compound & space group & case & functional & remark & result \\
\hline
rutile SnO2 & P4_2/mnm, No. 136 & Sb-on-Sn substitution paired with a Sn monovacancy, charge -3, atom: Sb with 6 O at 1.89 to 2.07 Å, part of the defect & r²SCAN ΔSCF & such values missed their lab check, which had only other elements & ΔE_B(Sb 3d) relative to Sb_Sn (q = +1) -1.91 eV; initial-state Sb 3d binding-energy shift with respect to the Sb_Sn defect with charge +1 -1.94 eV; final-state contribution to the Sb 3d core-level shift relative to Sb on the Sn site in charge state +1 0.03 eV \\
alpha-quartz SiO2 & P3_221, No. 154 & Sb-on-Si substitution, charge -1, atom: Sb with 4 O at 1.98 to 2.09 Å, part of the defect & r²SCAN ΔSCF & such values missed their lab check, which had only other elements & ΔE_B(Sb 3d) relative to Sb_Si (q = +1) -4.82 eV; initial-state Sb 3d binding-energy shift with respect to the Sb_Si defect with charge +1 -4.89 eV; final-state contribution to the Sb 3d core-level shift relative to Sb on the Si site in charge state +1 0.07 eV \\
diamond cubic Si & - & substitutional Sb impurity paired with Cl at an interstitial site, charge 0, atom: Sb with 6 Si at 2.53 to 3.04 Å and 1 Cl at 2.69 Å, part of the defect & r²SCAN ΔSCF & such values missed their lab check, which had only other elements; one k-point can split like atoms by about 0.3 eV & ΔE_B(Sb 3d) relative to Sb_Si (q = +1) -1.13 eV; initial-state Sb 3d binding-energy shift with respect to the Sb_Si defect with charge +1 -0.91 eV; final-state contribution to the Sb 3d core-level shift relative to Sb on the Si site in charge state +1 -0.22 eV \\